First-principles data

(010) SnGeTe2 surface [Cm], 8.6 Å thick / DFT-HSE06 / ionization energy: 4.70 eV